| formula | space group | functional | result |
|---|---|---|---|
| Cr₇Tc | R-3m | DFT-r2SCAN | shear modulus 122 GPa; Young's modulus 282 GPa |
| Zr₆ZnIn₅ | Cmmm | DFT-r2SCAN | energy of formation -0.40 eV per atom |